We ran transition-state theory on optB88-vdW//r2SCAN+rVV10 on the reaction Mo(cht)(CO)3 → Mo(cht)(CO)2* + CO* (and then CO leaves to the gas; Mo(cht)(CO)3 = tricarbonyl(cycloheptatriene)molybdenum) at a full inhibitor layer of ethanol (bound by EtOH → C2H5O* + ½ H2; 6.7 per nm²), less one molecule per cell, on clean TiN (100) facet (1.78 nm² slab cell, gas phase at 10 Pa) (remark: not checked against measurements; from a constrained structure, not a true saddle; with estimated vibrations) and found that its log10 of net reaction events per site per second at 150 °C, disregarding competing reactions is -15.4, its log10 of net reaction events per site per second at 250 °C, disregarding competing reactions is -13.1 and its log10 of net reaction events per site per second at 350 °C, disregarding competing reactions is -11.5.
We ran transition-state theory on optB88-vdW//r2SCAN+rVV10 on the reaction Ru(tmm)(CO)3 → C7H5O3Ru* + H* (by C-H scission, on the surface's metal atoms; Ru(tmm)(CO)3 = tricarbonyl(trimethylenemethane)ruthenium) on Mo(110) with a (2×1) overlayer of 0.5 ML O in threefold hollow sites (1.12 nm² slab cell, gas phase at 10 Pa) (remark: r2SCAN+rVV10 missed its lab check on sticking probabilities; a lower, reacted state exists; assumes that the H is carried off; the saddle may be that of another motion) and found that its log10 of net reaction events per site per second at 150 °C, disregarding competing reactions is -2.2, its log10 of net reaction events per site per second at 250 °C, disregarding competing reactions is -1.9, its log10 of net reaction events per site per second at 350 °C, disregarding competing reactions is -1.7 and its log10 of net reaction events per site per second at 450 °C, disregarding competing reactions is -1.6.
We ran transition-state theory on r2SCAN+rVV10 on the reaction Co(CO)2* + H2 → Co(CO)(H2)* + CO on amorphous SiO2 with 4.1 OH per nm², carrying the product of O-H* + CoCp(CO)2 → O-Co(CO)2* + CpH (1.45 nm² cell, gas at 10 Pa) (remark: not checked against measurements; a lower path may exist; no saddle was found; one patch of a glass that a learned potential made; the precursor's own reaction is doubtful; the slab has a lower form) and found that its log10 of net reaction events per site per second at 150 °C, disregarding competing reactions is -10.7, its log10 of net reaction events per site per second at 250 °C, disregarding competing reactions is -7.7, its log10 of net reaction events per site per second at 350 °C, disregarding competing reactions is -5.6 and its log10 of net reaction events per site per second at 450 °C, disregarding competing reactions is -4.2.
We ran transition-state theory on r2SCAN+rVV10 on the reaction Ru(acac)2(CO)2 → Ru(acac)(CO)2* + acac* (Ru(acac)2(CO)2 = bis(acetylacetonato)dicarbonylruthenium) on hydroxylated monoclinic ZrO2(-111), with 4.5 bridging OH per nm² (1.33 nm² cell, gas at 10 Pa) (remark: this method missed its lab check on sticking probabilities; a higher saddle may lie on the way; crowded by its periodic images; includes a rearrangement of the surface; the adsorbed molecule has a nearly broken bond; the product can fall back, so it assumes a further step that takes 1 s) and found that its log10 of net reaction events per site per second at 150 °C, disregarding competing reactions is -3.0, its log10 of net reaction events per site per second at 250 °C, disregarding competing reactions is 0.2, its log10 of net reaction events per site per second at 350 °C, disregarding competing reactions is -0.1 and its log10 of net reaction events per site per second at 450 °C, disregarding competing reactions is -2.4.
We ran transition-state theory on rev-vdW-DF2//r2SCAN+rVV10 on the reaction Ru(EtCp)2 → C14H17Ru* + H* (by C-H scission; Ru(EtCp)2 = bis(ethylcyclopentadienyl)ruthenium) at a full inhibitor layer of (dimethylamino)trimethylsilane (bound by SiMe3(NMe2) → SiC5H14N* + ½ H2; 1.9 per nm²), less one molecule per cell, on bare Cu(110) (1.08 nm² cell, gas at 10 Pa) (remark: not checked against measurements; assumes that the H is carried off; with estimated vibrations) and found that its log10 of net reaction events per site per second at 150 °C, disregarding competing reactions is -1.6, its log10 of net reaction events per site per second at 250 °C, disregarding competing reactions is -1.1 and its log10 of net reaction events per site per second at 350 °C, disregarding competing reactions is -1.0.
We ran transition-state theory on HSE06-D3(BJ)//r2SCAN+rVV10 on the reaction Ge-H* + MoO2Cl2 → Ge-MoO2Cl* + HCl on Si$_{0.5}$Ge$_{0.5}$(100) carrying OH on the Si and H on the Ge of each dimer, alternately on either side of the row (1.22 nm² slab cell, gas phase at 10 Pa) (remark: r2SCAN+rVV10 missed its lab check on sticking probabilities; a lower path may exist; a lower, reacted state exists; one random arrangement of the alloy; other bonds change too; with estimated vibrations) and found that its log10 of net reaction events per site per second at 150 °C, disregarding competing reactions is -1.7, its log10 of net reaction events per site per second at 250 °C, disregarding competing reactions is -1.6, its log10 of net reaction events per site per second at 350 °C, disregarding competing reactions is -1.4 and its log10 of net reaction events per site per second at 450 °C, disregarding competing reactions is -1.4.
When the reaction O-[C3H9Si]* + MoCl5 → O-MoCl4* + [C3H9Si]Cl at a full inhibitor layer of (dimethylamino)trimethylsilane (bound by SiMe3(NMe2) + H* → SiC3H9* + C2H7N; 2.3 per nm²), less one molecule per cell, on hydroxylated rutile SnO$_2$(110) surface, terminal OH density 4.7 nm⁻² and bridging OH density 4.7 nm⁻² (1.29 nm² slab cell, gas phase at 10 Pa) is calculated with transition-state theory on r2SCAN+rVV10 (remark: not checked against measurements; a higher saddle may lie on the way; an unconfirmed saddle; sensitive to the slab's thickness; with estimated vibrations), the log10 of net reaction events per site per second at 250 °C, disregarding competing reactions is -23.9, the log10 of net reaction events per site per second at 400 °C, disregarding competing reactions is -18.4 and the log10 of net reaction events per site per second at 550 °C, disregarding competing reactions is -15.1.
We ran transition-state theory on rev-vdW-DF2//r2SCAN+rVV10 on the reaction SiMe3(NEt2) → SiMe3* + NEt2* (with one of the surface's OH pulled off it and onto the Si, so that the unit has no bond to the surface; SiMe3(NEt2) = (diethylamino)trimethylsilane) on amorphous HfO2 with 6.7 OH per nm² (1.19 nm² cell, gas at 10 Pa) (remark: this method missed its lab check on sticking probabilities; a product has no bond to the surface, and might desorb; one patch of a glass that a learned potential made; the product can fall back, so it assumes a further step that takes 1 s; with estimated vibrations) and found that its log10 of net reaction events per site per second at 150 °C, disregarding competing reactions is -15.3, its log10 of net reaction events per site per second at 250 °C, disregarding competing reactions is -14.5, its log10 of net reaction events per site per second at 350 °C, disregarding competing reactions is -14.9 and its log10 of net reaction events per site per second at 450 °C, disregarding competing reactions is -15.2.
We ran transition-state theory on r2SCAN+rVV10 on the reaction Ru(chd)(CO)2* + H2 → RuH(CO)2(chd·H)* (and then RuC8H10O2 leaves to the gas) on amorphous Ta2O5 with 4.7 OH per nm², carrying the product of Ru(chd)(CO)3 → Ru(chd)(CO)2* + CO (1.27 nm² cell, gas at 10 Pa) (remark: not checked against measurements; a higher saddle may lie on the way; a lower path may exist; an upper limit; one patch of a glass that a learned potential made; the precursor's own reaction is doubtful; the saddle may be that of another motion; the slab has a lower form) and found that its log10 of net reaction events per site per second at 150 °C, disregarding competing reactions is -5.5, its log10 of net reaction events per site per second at 250 °C, disregarding competing reactions is -3.8, its log10 of net reaction events per site per second at 350 °C, disregarding competing reactions is -2.5 and its log10 of net reaction events per site per second at 450 °C, disregarding competing reactions is -1.6.
We ran transition-state theory on r2SCAN+rVV10 on the reaction [C4H7O2]* + Ru(tmm)(CO)3 → [C4H7O2]Ru(tmm)(CO)2* + CO (Ru(tmm)(CO)3 = tricarbonyl(trimethylenemethane)ruthenium) at a full inhibitor layer of butanoic acid (bound by nPrCOOH → C4H7O2* + ½ H2; 6.3 per nm²) on bare Ru(0001) slab (1.57 nm² slab cell, gas phase at 10 Pa) (remark: not checked against measurements; from a constrained structure, not a true saddle; the final products' energy is unknown; with estimated vibrations) and found that its log10 of net reaction events per site per second at 150 °C, disregarding competing reactions is -64.6, its log10 of net reaction events per site per second at 250 °C, disregarding competing reactions is -52.5 and its log10 of net reaction events per site per second at 350 °C, disregarding competing reactions is -44.3.
When the reaction Ru(cymene)(chd·H)* + H2 → Ru(chd·H)(H2)* + cymene (with the co-reactant's H-H bond parted) on amorphous TiO$_2$ with 4.1 OH per nm², functionalized through O-H* + Ru(cymene)(chd) → O-Ru(cymene)(chd·H)*, chd = cyclohexadiene (1.46 nm² slab cell, gas phase at 10 Pa) is calculated with transition-state theory on rev-vdW-DF2//r2SCAN+rVV10 (remark: not checked against measurements; a lower path may exist; an approximate top, which may be no true saddle; one patch of a glass that a learned potential made; with estimated vibrations), the log10 of net reaction events per site per second at 150 °C, disregarding competing reactions is -16.9, the log10 of net reaction events per site per second at 250 °C, disregarding competing reactions is -13.0, the log10 of net reaction events per site per second at 350 °C, disregarding competing reactions is -10.4 and the log10 of net reaction events per site per second at 450 °C, disregarding competing reactions is -8.5.
We ran transition-state theory on r2SCAN+rVV10 on the reaction Hf(NMe2)4 → C8H23HfN4* + H* (by C-H scission, on the surface's metal atoms; Hf(NMe2)4 = tetrakis(dimethylamido)hafnium) on bare β-Mo2N(001) (1.44 nm² cell, gas at 10 Pa) (remark: this method missed its lab check on sticking probabilities; assumes that the H is carried off; its electronic state is in doubt; r2SCAN+rVV10's magnetism here may be an artefact; the slab has a lower form) and found that its log10 of net reaction events per site per second at 150 °C, disregarding competing reactions is 4.1, its log10 of net reaction events per site per second at 250 °C, disregarding competing reactions is 4.1, its log10 of net reaction events per site per second at 350 °C, disregarding competing reactions is 4.0 and its log10 of net reaction events per site per second at 450 °C, disregarding competing reactions is 4.0.
When the reaction O-H* + Hf(MeCp)2Me2 → O-Hf(MeCp)2Me* + CH4 (Hf(MeCp)2Me2 = dimethylbis(methylcyclopentadienyl)hafnium) on amorphous MoO$_3$ surface bearing 4.1 OH groups per square nanometer, a model of the native oxide on Mo metal (1.46 nm² slab cell, gas phase at 10 Pa) is calculated with transition-state theory on r2SCAN+rVV10 (remark: this method missed its lab check on sticking probabilities; from a constrained structure, not a true saddle; one patch of a glass that a learned potential made; with estimated vibrations), the log10 of net reaction events per site per second at 150 °C, disregarding competing reactions is 3.8, the log10 of net reaction events per site per second at 250 °C, disregarding competing reactions is 2.9, the log10 of net reaction events per site per second at 350 °C, disregarding competing reactions is 2.2 and the log10 of net reaction events per site per second at 450 °C, disregarding competing reactions is 1.7.
When the reaction C2H5O* + H2O → EtOH + OH* at a full inhibitor layer of ethanol (bound by EtOH → C2H5O* + ½ H2; 5.4 per nm²) on bare Co(0001) slab (1.47 nm² slab cell, gas phase at 10 Pa) is calculated with transition-state theory on optB88-vdW//r2SCAN+rVV10 (remark: r2SCAN+rVV10 missed its lab check on layers' densities and losses; includes a rearrangement of the surface; the loss may only thin the layer; the top comes before the co-reactant splits), the log10 of net reaction events per site per second at 150 °C, disregarding competing reactions is -2.3, the log10 of net reaction events per site per second at 250 °C, disregarding competing reactions is -1.8, the log10 of net reaction events per site per second at 350 °C, disregarding competing reactions is -1.4 and the log10 of net reaction events per site per second at 450 °C, disregarding competing reactions is -1.1.
We ran transition-state theory on HSE06-D3(BJ)//r2SCAN+rVV10 on the reaction Ru(dmpd)* + H2 → RuH* + Hdmpd on AlN(0001), with NH2 on three in four of the top Al atoms and NH3 on the rest, carrying the product of N-H* + Ru(dmpd)2 → N-Ru(dmpd)* + Hdmpd (1.00 nm² slab cell, gas phase at 10 Pa) (remark: not checked against measurements; a structure isn't fully relaxed; the polar slab has an unscreened field; the precursor's own reaction is doubtful; the product can fall back, so it assumes a further step that takes 1 s; the reference surface relaxed to a lower form; the saddle may be that of another motion) and found that its log10 of net reaction events per site per second at 150 °C, disregarding competing reactions is -15.4, its log10 of net reaction events per site per second at 250 °C, disregarding competing reactions is -14.3, its log10 of net reaction events per site per second at 350 °C, disregarding competing reactions is -12.5 and its log10 of net reaction events per site per second at 450 °C, disregarding competing reactions is -9.5.
When the reaction MoF5* + H2 → MoHF4* + HF on model native oxide of copper, Cu$_2$O(100) with 5.6 bridging OH per nm², holding the surface product of O-H* + MoF$_6$ → O-MoF$_5$* + HF (1.43 nm² slab cell, gas phase at 10 Pa) is calculated with transition-state theory on optB88-vdW//r2SCAN+rVV10 (remark: not checked against measurements; a lower path may exist; a spin crossing wasn't calculated; other bonds change too; the precursor's own reaction is doubtful; the saddle covers only part of the step), the log10 of net reaction events per site per second at 150 °C, disregarding competing reactions is -16.4, the log10 of net reaction events per site per second at 250 °C, disregarding competing reactions is -12.1, the log10 of net reaction events per site per second at 350 °C, disregarding competing reactions is -9.2 and the log10 of net reaction events per site per second at 450 °C, disregarding competing reactions is -7.1.
When the reaction [C2H3O2]* + Hf(NMe2)4 → NMe2* + [C2H3O2]Hf(NMe2)3* (Hf(NMe2)4 = tetrakis(dimethylamido)hafnium) at a full inhibitor layer of acetic acid (bound by AcOH → C2H3O2* + H*; 3.2 per nm²), less one molecule per cell, on bare TiSi$_2$ (C54) (001) (1.57 nm² slab cell, gas phase at 10 Pa) is calculated with transition-state theory on rev-vdW-DF2//r2SCAN+rVV10 (remark: not checked against measurements; an unconfirmed saddle; the product can fall back, so it assumes a further step that takes 1 s; the slab has a lower form; with estimated vibrations), the log10 of net reaction events per site per second at 150 °C, disregarding competing reactions is -10.7.
When the reaction O-H* + Si(nPr)(OMe)3 → O-Si(nPr)(OMe)2* + MeOH (Si(nPr)(OMe)3 = trimethoxy(propyl)silane) on β-Si3N4(0001) with 6.0 OH and 6.0 NH per nm² (1.50 nm² cell, gas at 10 Pa) is calculated with transition-state theory on optB88-vdW//r2SCAN+rVV10 (remark: r2SCAN+rVV10 missed its lab check on sticking probabilities; a lower path may exist; the slab has a lower form), the log10 of net reaction events per site per second at 150 °C, disregarding competing reactions is -4.0, the log10 of net reaction events per site per second at 250 °C, disregarding competing reactions is -3.9, the log10 of net reaction events per site per second at 350 °C, disregarding competing reactions is -3.9 and the log10 of net reaction events per site per second at 450 °C, disregarding competing reactions is -3.9.
We ran transition-state theory on optB88-vdW//r2SCAN+rVV10 on the reaction O-H* + HfCp(NMe2)3 → O-Hf(C5H5)(NMe2)2* + HNMe2 (HfCp(NMe2)3 = (cyclopentadienyl)tris(dimethylamido)hafnium) on wz-CoO(0001) with 5.7 bridging OH nm⁻², as a model of the native oxide on cobalt (1.40 nm² slab cell, gas phase at 10 Pa) (remark: r2SCAN+rVV10 missed its lab check on sticking probabilities; an upper limit; includes a rearrangement of the surface; no saddle was found; this method nearly closes the oxide's gap) and found that its log10 of net reaction events per site per second at 150 °C, disregarding competing reactions is 4.1, its log10 of net reaction events per site per second at 250 °C, disregarding competing reactions is 4.1, its log10 of net reaction events per site per second at 350 °C, disregarding competing reactions is 4.0 and its log10 of net reaction events per site per second at 450 °C, disregarding competing reactions is 4.0.
When the reaction [C6H5O]* + Hf(NMe2)4 → NMe2* + [C6H5O]Hf(NMe2)3* (Hf(NMe2)4 = tetrakis(dimethylamido)hafnium) at a full inhibitor layer of phenol (bound by phenol → C6H5O* + ½ H2; 2.7 per nm²) on bare W(110) slab (1.48 nm² slab cell, gas phase at 10 Pa) is calculated with transition-state theory on rev-vdW-DF2//r2SCAN+rVV10 (remark: not checked against measurements; an unconfirmed saddle; the product can fall back, so it assumes a further step that takes 1 s; with estimated vibrations), the log10 of net reaction events per site per second at 150 °C, disregarding competing reactions is -16.8, the log10 of net reaction events per site per second at 250 °C, disregarding competing reactions is -17.4 and the log10 of net reaction events per site per second at 350 °C, disregarding competing reactions is -17.7.
When the reaction Ru(acac)3 → Ru(acac)2* + acac* (Ru(acac)3 = tris(acetylacetonato)ruthenium) on bare Pt(111) (1.67 nm² cell, gas at 10 Pa) is calculated with transition-state theory on optB88-vdW//r2SCAN+rVV10 (remark: r2SCAN+rVV10 missed its lab check on sticking probabilities; a higher saddle may lie on the way; a structure isn't fully relaxed; its electronic state is in doubt; the adsorbed molecule has a nearly broken bond; the product can fall back, so it assumes a further step that takes 1 s; the saddle may be that of another motion), the log10 of net reaction events per site per second at 150 °C, disregarding competing reactions is -2.0, the log10 of net reaction events per site per second at 250 °C, disregarding competing reactions is -1.6, the log10 of net reaction events per site per second at 350 °C, disregarding competing reactions is -1.4 and the log10 of net reaction events per site per second at 450 °C, disregarding competing reactions is -2.2.
When the reaction Mo(CO)6 → Mo(CO)5* + CO at a full inhibitor layer of trimethoxy(phenyl)silane (bound by SiPh(OMe)3 + H* → SiC8H11O2* + CH4O; 1.8 per nm²), less one molecule per cell, on amorphous Al2O3 with 7.2 OH per nm² (1.11 nm² cell, gas at 10 Pa) is calculated with transition-state theory on optB88-vdW//r2SCAN+rVV10 (remark: not checked against measurements; one patch of a glass that a learned potential made; the slab has a lower form; with estimated vibrations), the log10 of net reaction events per site per second at 150 °C, disregarding competing reactions is -3.3, the log10 of net reaction events per site per second at 250 °C, disregarding competing reactions is -2.8 and the log10 of net reaction events per site per second at 350 °C, disregarding competing reactions is -2.4.
We ran transition-state theory on rev-vdW-DF2//r2SCAN+rVV10 on the reaction Ru(tmm)(CO)3 → Ru(tmm)(CO)2* + CO* (Ru(tmm)(CO)3 = tricarbonyl(trimethylenemethane)ruthenium) at a full inhibitor layer of aniline (bound by aniline → C6H6N* + H*; 3.6 per nm²) on clean CoSi$_2$(111) surface with Si-Co-Si trilayer termination (1.10 nm² slab cell, gas phase at 10 Pa) (remark: not checked against measurements; a structure isn't fully relaxed; an upper limit; from a constrained structure, not a true saddle; the final products' energy is unknown; the true top may be higher; with estimated vibrations) and found that its log10 of net reaction events per site per second at 150 °C, disregarding competing reactions is -24.6, its log10 of net reaction events per site per second at 250 °C, disregarding competing reactions is -20.5 and its log10 of net reaction events per site per second at 350 °C, disregarding competing reactions is -17.7.
We ran transition-state theory on r2SCAN+rVV10 on the reaction Ru(chd)(CO)3 → RuC9H8O3* (in which its C bonds to the surface's O; Ru(chd)(CO)3 = tricarbonyl(1,3-cyclohexadiene)ruthenium) on disordered RuO2 layer on Ru(0001), with 3.8 OH per nm² (a model of ruthenium's native oxide) (1.57 nm² cell, gas at 10 Pa) (remark: this method missed its lab check on sticking probabilities; a lower, reacted state exists; one patch of a glass that a learned potential made; the product can fall back, so it assumes a further step that takes 1 s) and found that its log10 of net reaction events per site per second at 150 °C, disregarding competing reactions is 2.4, its log10 of net reaction events per site per second at 250 °C, disregarding competing reactions is -1.1, its log10 of net reaction events per site per second at 350 °C, disregarding competing reactions is -3.5 and its log10 of net reaction events per site per second at 450 °C, disregarding competing reactions is -5.2.